We ran r2SCAN on the (100) surface of IrCo2Pt (P4/nmm) (7.4 Å film) and found that its net spin moment is 1.3 μ_B/atom.
When the (10-10) surface of Y3MnAl3Ge2 (P-62m) (6.0 Å film) is calculated with HSE06 (remark: not the ground state), the net spin moment is 0.4 μ_B/atom.